First-principles data

We ran r²SCAN on Pb3Li14Rb2O14 (Immm) and found that its shear modulus of elasticity is 45.6 GPa, its elastic modulus is 115 GPa, its Poisson ratio is 0.26, its mass per unit volume is 4.98 g/cm³, its hydrostatic bulk modulus is 79.0 GPa and its universal anisotropic index is 0.15.
When Sn4AuIr2 (R-3m) is calculated with r²SCAN, the bulk modulus is 121 GPa.
When YPt2CuAl (I-4m2) is calculated with r²SCAN, the N(E_F) is 0.40 per eV per atom.
We ran HSE06 on InMnNaCl6 (P42nm) and found that its calculated VBM–CBM gap is 3.99 eV.
When K2TeBr6 (P4/mnc) is calculated with r2SCAN+rVV10, the 3p-projected electron count per K site in the occupied bands is 6.0, the K 3p-band center vs. VBM (occupied states) is -12.67 eV, the 5s-projected electron count per Te site in the occupied bands is 2.0, the Te 5s-band center vs. VBM (occupied states) is -10.83 eV, the 5p-projected electron count per Te site in the occupied bands is 2.9 and the 4p-projected electron count per Br site in the occupied bands is 5.4.
We ran r2SCAN+rVV10 on Sn2AgSe4 (I-4) and found that its formation energy from the elements is -0.29 eV atom⁻¹.
When Co3AlSi5 (C2/c) is calculated with r²SCAN, the formation energy from the elements is -0.38 eV atom⁻¹.
When Al7Pd2Y2La (R-3m) is calculated with r²SCAN, the La-5d N(E_F) per eV per La atom is 0.63, the La-4f N(E_F) per eV per La atom is 0.056, the Y-4d N(E_F) per eV per Y atom is 0.94, the Pd-4d N(E_F) per eV per Pd atom is 0.16 and the Al-3p N(E_F) per eV per Al atom is 0.28.
We ran r²SCAN on AlPdIrMg (F-43m) and found that its V/N is 14.3 Å³/atom.
When PtTaSe5 (Cmcm) is calculated with r2SCAN+rVV10, the total DOS at the Fermi energy calculated with SOC is 0.20 per eV per atom.
We ran r²SCAN on Ni2CoLa (R3m) and found that its mean Bader basin volume V_Bader of La is 23.2 Å3, its mean Bader basin volume V_Bader of Co is 15.1 Å3 and its mean Bader basin volume V_Bader of Ni is 16.0 Å3.
When Ta2Sr3O8 (C2/c) is calculated with r²SCAN, the pressure derivative of the band gap is -3.4 meV/GPa, the calculated band gap volume deformation potential is 0.31 eV, the calculated direct band gap deformation potential ∂E_g,dir/∂ln V is 0.39 eV and the hydrostatic bulk modulus is 91.7 GPa.
When C13H20O5 (P21) is calculated with r2SCAN+rVV10, the mean Bader basin volume V_Bader of C is 7.2 Å3, the mean Bader basin volume V_Bader of H is 6.6 Å3 and the mean Bader basin volume V_Bader of O is 14.9 Å3.
When MgPt4Cu3 (Pmma) is calculated with r²SCAN, the ε_2 at 3 eV excluding the intraband (Drude) term is 12 and the ε_2 at 5 eV excluding the intraband (Drude) term is 5.6.
We ran r2SCAN+rVV10 on NdTe2Se (Cmcm) and found that its unscreened Drude ħω_p is 6.43 eV, its smallest principal value of unscreened ħω_p is 0.37 eV, its energy of the lowest-lying plasmon is 2.93 eV, its transparency window width above the plasmon energy is 0.00 eV, its quasi-static Q_LSPR (−ε_1/ε_2) at 633 nm is 1.7 and its solar absorptance of an opaque sample is 40 %.
When calcium azide (Ca(N3)2) (Fddd) is calculated with GW (G0W0 from r2SCAN), the calculated E_g (direct) is 6.69 eV, the Z factor at the valence band edge is 0.80 and the quasiparticle weight at the conduction band minimum is 0.83.
We ran r2SCAN+rVV10 on Sn6As5 (C2/m) and found that its ε_2 at 3 eV excluding the intraband (Drude) term is 17 and its ε_2 at 5 eV excluding the intraband (Drude) term is 3.0.
When C14H12CdO7 (Ima2) is calculated with r2SCAN+rVV10, the E(VB) − E(VB−1) is 0.00 eV.
When Nb4Ta2Si5 (Ibam) is calculated with r²SCAN, the total DOS at the Fermi energy calculated with SOC is 0.45 per eV per atom and the spin-orbit-corrected cohesive energy E_coh is 6.40 eV atom⁻¹.
When UHgK2Cl6 (R3) is calculated with r2SCAN+U, the formation energy relative to the convex hull is 55 meV per atom and the mass per unit volume is 3.22 g/cm³.
When AuAsO3 (C2/m) is calculated with r²SCAN, the V/N is 12.8 Å³/atom.
When K2PF8 (C2/m) is calculated with r²SCAN, the net magnetic moment μ is 0.09 μB per atom.
We ran r2SCAN+U on NbMnBiO5 (P-1) and found that its calculated E_g (direct) is 2.93 eV and its calculated band gap with SOC is 2.64 eV.
We ran r²SCAN on Ga7Pt4La3 (C2/m) and found that its ε_2 at 3 eV excluding the intraband (Drude) term is 11 and its ε_2 at 5 eV excluding the intraband (Drude) term is 8.6.